First-principles data

crystal  space group  system  functional  remark  result  lab value
trigonal AlGa₂N₃  P3m1, #156  -  MACE-MPA-0 (machine-learned potential)  -  bulk modulus B_0 162 GPa  -
hexagonal magnesium tin nitride  P-6m2, #187  -  PET-OMat-S (machine-learned potential)  -  elastic stiffness constant C44 109.7 GPa  -
rocksalt cadmium oxide  -  +0.8% [110] uniaxial strain  PBEsol  -  lowest zone-centre optic mode frequency (negative when imaginary) 241.5 cm-1  -
tin selenide  -  freestanding sheet  r2SCAN  without LO-TO splitting  highest-frequency Γ mode without LO–TO splitting 205 cm-1  -
rhombohedral silicon carbide  R-3m, #166  -1.6% [11-20] uniaxial strain  GFN1-xTB (tight binding)  -  lowest zone-centre optic mode frequency (negative when imaginary) 202.2 cm-1  -
trigonal HfZr₂CN₂  P3m1, #156  +1.2% [0001] uniaxial strain  PBEsol  -  average lateral strain -0.307 %  -
LiNbO3  P4/mbm  -  PBEsol  -  transverse wave speed c_T in a polycrystalline solid 4.772 km/s; Debye temperature Θ_D from the average sound velocity 703.2 K  LiNbO3 (R3c): transverse speed of sound = 3.57 km/s, Debye temperature = 503 K (diffraction, niobium-rich crystal, X-ray Debye-Waller factor)
rhombohedral NbMoGa₁₀  R-3, #148  -  PBE  -  average DOS within approximately ±0.4 eV of the Fermi level 0.245 states/eV per atom  -
orthorhombic Hg₂MnAlO₅  Ima2, #46  -  PBE+U  -  net magnetization 0.4 μB/atom  -
cubic Cs₂HgS  Fm-3m, #225  -  vdW-DF-C09  -  conduction-band effective mass 0.29 m₀  -
Heusler MnPd₂Sb  Fm-3m, #225  +1.6% [001] uniaxial strain, lateral dimensions fixed  MACE-MPA-0 (machine-learned potential)  -  elastic strain energy 1.704 meV/atom; uniaxial stress (tension positive) 1.986 GPa  -
MoReS3Se  P3m1  -  PBE+D3(BJ)  -  a-axis length 3.136 Å; length of lattice vector c 12.32 Å; crystal density 7.236 g/cm³; mean distance to the closest neighbouring atom 2.417 Å  -
trigonal CuZnS₂  P3m1, #156  -  r2SCAN  -  average DOS within approximately ±0.2 eV of the Fermi level 0.465 states/eV per atom; ⟨v_F⟩ 3.958 10⁵ m/s  -
tetragonal Ba₂ZrSnO₆  P4/mmm, #123  -  PBEsol  -  lowest zone-centre optic mode frequency (negative when imaginary) 82.32 cm-1; average high-frequency dielectric constant 4.701; zero-frequency electronic refractive index (directional average) 2.168; refractive index difference n_e − n_o -0.006  -
CoZnTe2  P-3m1  -  RPBE  -  atomic volume 21 Å^3/atom  -
FePdPtNi  Pmmm  -  PBEsol  -  calculated band gap E_g 0.0 eV  -
rock-salt LuBi  Fm-3m  +1.6% uniaxial strain along [111]  PBEsol  -  lowest zone-centre optic mode frequency (negative when imaginary) 118.2 cm-1  -
monoclinic Ge₂Sb₂S₅  Cm, #8  +0.8% [001] uniaxial strain  PET-OMAD-S (machine-learned potential)  -  elastic strain energy 0.172 meV/atom; uniaxial stress (tension positive) 0.354 GPa  -
cubic AgCuNiSn  F-43m, #216  -  AM05  -  average DOS within approximately ±0.2 eV of the Fermi level 0.455 states/eV per atom; ⟨v_F⟩ 7.192 10⁵ m/s  -
trigonal WMoSSe₃  P3m1, #156  -2% isotropic strain within the (0001) plane  PBE+D3(BJ)  -  strain perpendicular to the (0001) plane 0.782 %  -
orthorhombic VTiSi₂  Pmmm, #47  -  LAK  -  average DOS within approximately ±0.2 eV of the Fermi level 0.593 states/eV per atom  -
rhombohedral Mo₂As₂O  R-3m, #166  -1.5% [0001] uniaxial strain  PET-MAD-S 1.6 (machine-learned potential)  -  elastic strain energy 2.547 meV/atom; uniaxial stress (tension positive) -2.817 GPa  -
rhombohedral TiGa₃O₆  R3, #146  -  r2SCAN  doubtful: it includes the strain energy of another functional's geometry  formation energy from the elements -2.3 eV/atom  -
zincblende boron nitride  -  external pressure of 3 GPa  PBEsol0  -  calculated band gap E_g 6.5 eV  BN (cubic (zincblende), F-43m) at ambient pressure: band gap = 6.0 eV (indirect)